We ran PBEsol on neutral interstitial oxygen in Ni₂RhScB [No. 123] (30-atom cell, from the pure elements) and found that its defect formation energy is -2.79 eV.

We ran SevenNet-l3i5 (machine-learned potential) on WCo₂Ge₂ [No. 69] and found that its elastic stiffness constant C11 is 164.2 GPa, its elastic stiffness constant C12 is 356.1 GPa, its elastic stiffness constant C13 is 182.0 GPa, its elastic stiffness constant C33 is 281.4 GPa and its elastic stiffness constant C44 is 5.19 GPa.

We ran r2SCAN on an antimony dopant on a nickel site in hexagonal perovskite NiBaO₃ (1 in 12) and found that its lattice parameter a is 5.674 Å, its lattice parameter c is 4.834 Å, its mean dopant–neighbour distance over the 6 closest atoms is 1.980 Å and its per-atom volume change ΔV/V0 is 2.035 %.

When the (110) surface of Y3PdZn2 [P4/mmm] (7.5 Å film) is calculated with r2SCAN+SOC, the vacuum work function is 3.42 eV.

When Zn₄Ni₄Co₄TiZr₃ [No. 121] is calculated with SevenNet-0 (machine-learned potential) (remark: doubtful: it relaxed to a cell whose proportions differ from the given one's by over 8%), the polycrystalline shear wave velocity is 1.768 km s⁻¹ and the θD^el is 249.9 K.

We ran v2-sregTM on InY₃Mg₂ [No. 123] and found that its theoretical VBM–CBM gap is 0.00 eV.

We ran HSE06 on InPd₄Y₅ (1 0 1) [No. 123] (13.7 Å film) and found that its vacuum work function is 3.65 eV.

We ran PBEsol on the (010) surface of Al3BNP3 [Cm] (8.7 Å film) and found that its surface energy per unit area is 0.60 J m⁻².

When Al₂AsSb [No. 12] is calculated with HSE06, the mean density of states in a window of roughly ±0.4 eV centred on EF is 0.312 states/eV per atom.

When SnLaSe (1 0 0) [No. 129] (4.2 Å film) is calculated with PBEsol (remark: doubtful), the mean density of states in a window of roughly ±0.2 eV centred on EF is 0.228 states/eV per atom.

We ran HSE06 on RhRaF₆ (112̄0) [No. 166] (7.6 Å film) and found that its maximum site-projected spin moment is 0.669 Bohr magnetons.

When CoIrAl2O8 [Immm] is calculated with PBEsol (remark: doubtful), the V/N is 9.3 Å³/atom.

When NbInO₄ [No. 15] is calculated with WC (remark: doubtful: it includes the strain energy of another functional's geometry), the ΔHf is -2.25 eV per atom.

We ran PBEsol+SOC on the (100) surface of CeTeCl [P4/nmm] (4.4 Å film) and found that its total magnetic moment per atom is 0.31 μ_B/atom.

When an aluminum dopant on a boron site in Ca₃BSbO₃ [No. 194] (1 in 6) is calculated with r2SCAN+D3(BJ)-ATM, the substitution energy is 1.08 eV.

We ran AM05 on a zirconium dopant on a calcium site in La₂MgCa [No. 123] (1 in 8) (remark: doubtful: it includes the strain energy of another functional's geometry) and found that its substitution energy is 0.82 eV.

When K2SnSeTe [P21/m] is calculated with LDA (remark: doubtful: it includes the strain energy of another functional's geometry), the ΔHf is -0.81 eV per atom.

When Pb substituting for Ga in CrPt6Ga [P4/mmm] (1 in 4) is calculated with BEEF-vdW, the mean density of states in a window of roughly ±0.4 eV centred on EF is 0.955 states/eV per atom, the spin polarisation near the Fermi level is 42.54 %, the total spin magnetic moment of the cell is 11.1 Bohr magnetons and the maximum site-projected spin moment is 2.882 Bohr magnetons.

When NiZrGe half-Heusler is calculated with r2SCAN+rVV10, the hole eff. mass (directional harmonic avg.) is 0.540 m₀.

When neutral interstitial arsenic in Ga₃NPAs [No. 156] (36-atom cell, from the pure elements) is calculated with LDA (remark: doubtful: it includes the strain energy of another functional's geometry), the defect formation energy is -0.41 eV.

When AlFeMnNb [No. 216] is calculated with SevenNet-0 (machine-learned potential) (remark: without LO-TO splitting), the ω_max(Γ) is 328 cm-1.

When an iridium dopant on a lithium site (4-fold site) in anticotunnite Li₂O (1 in 32) is calculated with PBEsol, the theoretical energy separation between the highest filled and lowest empty states is 0.872 eV.

We ran PBEsol on a platinum dopant on a nickel site (next to 10 Cu and 2 Ni) in Cu₇Ni₅ [No. 12] (1 in 15) and found that its substitution energy is -0.31 eV.

When a neutral Bi-on-P antisite in Ba5Bi2P [P-1] (32-atom cell, from the pure elements) is calculated with PET-OMat-S (machine-learned potential), the defect formation energy is 0.72 eV.